Calculated properties

DFT (PBEsol) predicts that Al-doped polar orthorhombic HfO2 (Pca2₁) with Al on 6.25% of cation sites and charge-compensating vacancies on 1.56% of O sites (Hf30Al2O63 SQS (one configuration), (111) film strained biaxially by +1%, collective polarization reversal, o-t-o path) (remark: the same calculation in r2SCAN+rVV10 missed its lab check; the tetragonal structure is distorted; real films switch at far lower fields) has an intrinsic switching field from the maximum slope of the energy path, forward of 11.2 MV/cm and an intrinsic coercive field for backward switching, from the steepest slope of the energy path of 7.8 MV/cm.

rev-vdW-DF2 predicts that the band of the O-H stretch of OH bonded to two Hf (one mode per cell) at the reacting site before the step O-H* + SiMe3(NMe2) → O-SiMe3* + HNMe2 on hydroxylated monoclinic HfO2(001) (bridging OH density 7.6 nm⁻²) (supercell cross-section 1.1 nm²) (remark: not checked against measurements) has an absolute IR intensity A per cell (E-field perpendicular to the surface) of 11 km/mol.